formula	space group	method	electron band mass [m0]
HfFe₂Ge	Fm-3m	r2SCAN+rVV10, without spin-orbit coupling, over all directions	1.76
NiTl₂GeO₆	P2₁/c	r2SCAN+U, without spin-orbit coupling, over all directions	0.20
stannite-type copper cadmium tin sulphide	-	HSE06 with spin-orbit coupling where it matters, over all directions	0.17